Computed values

[linear response in PBEsol] rock-salt PdH: λ = 1.76
[linear response in PBEsol] cubic Lu2RuZn (#225): λ = 0.34
[linear response in PBEsol] hexagonal Sc2GeB2 (#187): λ = 0.79
[linear response in PBEsol] Mg2CoH6 (Fm-3m): λ = 0.66
[linear response in PBEsol] trigonal Li2Ti4N5 (#164): λ = 0.77
[linear response in PBEsol] La2N (I41/amd): λ = 0.79
[linear response in PBEsol] tetragonal LaIr2B2 (#139): λ = 0.31
[linear response in PBEsol] cubic MgZr2Re (#225): λ = 0.36